r2SCAN+rVV10 run on Ir(111) + 11.8 O/nm² (adsorbed on the bare surface), 0.76 nm² cell (remark: a rebuilt layer, which a real surface needn't reach) finished: mean Bader charge before the modification, lifted surface Ir bonded to 4 O of the added atoms = -0.07 e, ⟨q_Bader⟩ after modification, lifted surface Ir bonded to 4 added O = 1.35 e, mean interatomic distance r(Ir–Ir) in the intact back bonds before the surface is modified, for a lifted surface Ir that goes on to bind 4 added O = 2.711 Å, mean interatomic distance r(Ir–Ir) in the intact back bonds once the surface is modified, for a lifted surface Ir with 4 added O attached = 2.918 Å